Calculated properties

crystal, case, theory, remark, initial-state O 1s binding-energy shift (relative to its element's mean in the defect-free film) [eV], initial-state O 1s binding-energy shift (relative to the same atom without the defect) [eV]
a-InGaZnO4 (cooling rate 270 K/ps), "O atom (bonded to 2 In and 1 Zn; 2.65 Å from the defect) at an O vacancy (charge 0; the missing O was bonded to 1 In, 1 Ga and 2 Zn; nearest metals Ga at 1.7 Å, In at 1.8 Å, Zn at 2.5 Å, Zn at 2.6 Å and Ga at 3.4 Å)", r²SCAN, not checked against measurements; a learned potential made the glass; with the core hole its sign may differ, -0.51, 0.16